{"formula": "cotunnite-type BaBr2(001) surface", "case": "14.8 Å slab", "xc": "DFT-r2SCAN", "γ_surf [J/m^2]": 0.25}
{"formula": "chalcopyrite InLiTe2", "xc": "DFT-PBEsol", "mean atomic volume [Å³ per atom]": 32.4}